Simulation summary

Compound	Space group	Case	Method	Remark	Magnetization M [μB/atom]
stannite-type CuMn2InSe4	I-42m	-1% uniaxial strain along [110]	r2SCAN+rVV10	-	0.0
YCo3Ni2	P6/mmm	magnetic ordering: UUD	DFT-LDA	-	0.0
Fe3NiS6	R-3	-	r2SCAN meta-GGA	doubtful	0.6
Ba4TiRuO8	Cmmm	uniaxial ε_[010] = -1.5%, ε⊥ = 0	r2SCAN meta-GGA	-	0.1
Pb4MnSe2Te3	I4mm	-	r2SCAN meta-GGA	not the ground state	0.5
Mn6ZnSnN2	P4/mmm	+2% uniaxial strain along [100]	r2SCAN meta-GGA	-	2.1
Gd2Rh3Al	R-3m	at p = 5 GPa	HSE06 hybrid DFT	-	2.4
H2V2O5	C2/m	+2.4% biaxial strain in the (001) plane	HSE06 hybrid DFT	-	0.2